First-principles data

r2SCAN+rVV10, at 300 K with vibrations predicts that YIn3S6 in P21/m has a volume at 300 K with vibrations by r2SCAN of 21.70 Å³ per atom.

r2SCAN, at 300 K with vibrations predicts that ScAl$_{2}$Ge in I4/mmm has a volume at 300 K with vibrations by r2SCAN of 17.59 Å³ per atom.

r2SCAN, at 300 K with vibrations predicts that Y$_{3}$In$_{2}$Ga$_{3}$O$_{12}$ in Ia$\bar{3}$d has a volume at 300 K with vibrations by r2SCAN of 12.59 Å³ per atom.

r2SCAN, at 300 K with vibrations gives Zr6NiSb2 in P-62m a volume at 300 K with vibrations by r2SCAN of 21.54 Å³ per atom.